{"formula": "gas-phase addition reaction of WOCl4 with NH3 giving W(NH2)(OH)Cl4", "xc": "ωB97M-V//ωB97X-D3(BJ)", "remark": "not checked against measurements", "enthalpy change of the reaction at 298 K [kJ/mol]": 35.7, "ΔG_rxn (100 °C, 1 bar) [kJ/mol]": 89.9, "ΔG_rxn (200 °C, 1 bar) [kJ/mol]": 104.3, "ΔG_rxn (300 °C, 1 bar) [kJ/mol]": 118.4, "ΔG_rxn (400 °C, 1 bar) [kJ/mol]": 132.2}
{"formula": "amorphous TiO2 film surface with an areal OH density of 4.1/nm²", "case": "reaction HfCp(OMe)3 → Hf(C5H5)(OMe)2* + OMe* (HfCp(OMe)3 = (cyclopentadienyl)trimethoxohafnium), surface cell area 1.46 nm²", "xc": "HSE06-D3(BJ)//r2SCAN+rVV10", "remark": "r2SCAN+rVV10 missed its lab check on barriers; one patch of a glass that a learned potential made; the saddle may be that of another motion", "activation barrier relative to the adsorbed state [eV]": 0.65, "ΔETS (vs. separated reactants) [eV]": -1.60}
{"formula": "Al2NiSc", "sg": "Cmcm, no. 63", "case": "r2SCAN-relaxed structure, a < c < b", "xc": "PBEsol + Boltzmann transport with a constant relaxation time", "remark": "the same calculation in r2SCAN missed its lab check on Hall coefficients for a constant mean free path; a component's sign depends on the scattering that is assumed; so anisotropic that a polycrystal's value can lie far from the mean", "ordinary RH (B ∥ a, B → 0, 295 K) [×10⁻¹⁰ m³/C]": -0.285, "low-field Hall coefficient R0 for H ∥ b at T = 295 K [×10⁻¹⁰ m³/C]": 1.33, "ordinary part of the weak-field Hall coefficient at 295 K for H//c (RH < 0 if electron-like) [×10⁻¹⁰ m³/C]": 2.68, "orientationally averaged weak-field ordinary Hall coefficient at 295 K [×10⁻¹⁰ m³/C]": 1.24}
{"formula": "F-terminated Si(100)-(2×1) (one F per dimer atom)", "case": "C atom (bonded to 3 H and N; one of 2 alike) of intact adsorbed SiMe3(NMe2), 0.85 nm⁻² coverage", "xc": "HSE06 ΔSCF on r2SCAN+rVV10 geometries", "remark": "not checked against measurements", "C 1s core-electron binding energy (CEBE) relative to that of C with 3 H and one N as bonded neighbours in the free Me3SiNMe2 molecule [eV]": 0.98}
{"formula": "near-interfacial V_O defect with one H atom added, a-HfO2 on a-InGaZn4O7", "case": "0.1 Å deep in a-InGaZn4O7, measured from interface 2", "xc": "hybrid DFT (HSE06)", "remark": "one site in one model; a lower structure may be missing; the passivant doesn't stay bonded at the defect; includes a wider rearrangement of the stack; its depth differs with its charge; not checked against measurements", "binding energy (positive if bound) relative to interstitial H 4.7 Å into the amorphous HfO2, Fermi level at the VBM of amorphous InGaZn4O7 [eV]": -0.60, "binding energy versus interstitial H 4.7 Å into amorphous HfO2, positive if bound, EF at the center of the a-InGaZn4O7 band gap [eV]": -0.60, "binding energy of H relative to interstitial H at 4.7 Å into the amorphous HfO2, positive for bound, EF at the a-InGaZn4O7 CBM [eV]": -0.60}
{"formula": "amorphous InGaZnO4 (cooled at 3 K/ps)", "case": "24 In atoms, defect-free, quenched sample 4", "xc": "DFT (r2SCAN)", "remark": "such values missed their lab check, which had only other elements; a learned potential made the glass", "¹¹⁵In C_Q magnitude averaged over all sites [MHz]": 214, "average absolute nuclear quadrupole coupling constant (C_Q) of ¹¹⁵In for the 4 sites with 5-fold oxygen coordination [MHz]": 249, "average absolute nuclear quadrupole coupling constant (C_Q) of ¹¹⁵In for the 20 sites with 6-fold oxygen coordination [MHz]": 207}
{"formula": "gas-phase dissociative electron attachment e⁻ + HfCpCl2 → HfCl2⁻ + Cp", "xc": "ωB97M-V//ωB97X-D3(BJ)", "remark": "not checked against measurements", "thermochemical threshold at 0 K [eV]": 3.29}
{"formula": "the reaction Ti(N(CH3)2)(NH2)(Cp)* → Ti(NH2)(Cp)* + N(CH3)2* on N/Ti-terminated TiN(100)", "xc": "harmonic transition-state theory on r2SCAN+rVV10//rev-vdW-DF2", "remark": "the same calculation in rev-vdW-DF2 missed its lab check on barriers", "log10 of the forward rate coefficient in s⁻¹ at 200 °C": -2.0, "log10 of the forward rate coefficient in s⁻¹ at 300 °C": 0.7, "log10 of the forward rate coefficient in s⁻¹ at 400 °C": 2.5, "log10(k_rev/s⁻¹) at 300 °C, per site at unit coverages": 6.9}
{"formula": "an isolated pair of neutral Cu and Y atoms", "case": "lowest electronic state found, spin-unrestricted", "xc": "scalar-relativistic ωB97M-V", "remark": "unlike r2SCAN's", "number of spin-up minus spin-down electrons with the atoms 2 Å apart": 0.00}
{"formula": "dissociation of adsorbed SiBr2N(CH3)2 to adsorbed N(CH3)2 and SiBr2 on Si-terminated TiSi(210) (lattice constants b < c < a)", "xc": "optB88-vdW//rev-vdW-DF2", "remark": "the same calculation in rev-vdW-DF2 missed its lab check", "forward activation barrier from the adsorbed reactant [eV]": 0.74}
{"formula": "gas-phase fragmentation of precursor ion [Si(CF3)]⁻ to product ion [CF3]⁻ by neutral loss of Si", "xc": "ωB97M-V//ωB97X-D3(BJ)", "remark": "not checked against measurements", "0 K dissociation energy [eV]": 2.86}
{"formula": "Ru(0001), with a quarter layer of O in hcp hollows (2×2)", "case": "intact adsorbed WF6, coverage 0.99 per nm²", "xc": "r2SCAN on r2SCAN+rVV10 geometries", "remark": "partly dissociated, with a bond stretched by over 18%; a bond of the surface opens", "work function (WF) of the surface with the adsorbed species [eV]": 6.76}
{"formula": "gas-phase reaction SiH2I2 + HF → SiHFI2 + H2", "xc": "transition-state theory on CCSD(T)//PBE0-D3(BJ)", "remark": "not checked against measurements; the barrier from the reactants' complex may be much higher", "log10 of the pseudo-first-order rate constant in s⁻¹ at 100 Pa of co-reactant and 200 °C": -12.3, "log10 of the pseudo-first-order rate constant in s⁻¹ at 100 Pa of co-reactant and 300 °C": -9.6, "log10 of the pseudo-first-order rate constant in s⁻¹ at 100 Pa of co-reactant and 400 °C": -7.6}
{"formula": "Mo(HI)(NH)I2* → Mo(NH)I2* + HI* on the Mo/N-terminated β-Mo2N(001) surface", "xc": "harmonic transition-state theory on optB88-vdW//rev-vdW-DF2", "remark": "the same calculation in rev-vdW-DF2 missed its lab check on barriers; a bond is so stretched that an adsorbate may be little more than its pieces; the program warned about an electronic state; the path may not begin at the reactant's pose; only an estimate, as no saddle converged", "log10 of the forward rate coefficient in s⁻¹ at 200 °C": 11.0, "log10 of the forward rate coefficient in s⁻¹ at 300 °C": 11.3, "log10 of the forward rate coefficient in s⁻¹ at 400 °C": 11.5}
{"formula": "gaseous CoI", "case": "name: cobalt monoiodide", "xc": "PBE0-D3(BJ)//ωB97X-D3(BJ)", "remark": "not checked against measurements; probably a little low, as the bonds to iodine come out too short", "vertical electron affinity (VEA) [eV]": 1.45}
{"formula": "the reaction acac* + N2H4* → Hacac* + NH2NH* on Rh(211)", "case": "Hacac: acetylacetone (enol), acac: acetylacetonate", "xc": "optB88-vdW//rev-vdW-DF2", "remark": "the same calculation in rev-vdW-DF2 missed its lab check; a lower minimum lies just before the saddle", "activation energy relative to the separately adsorbed reactants [eV]": 0.44}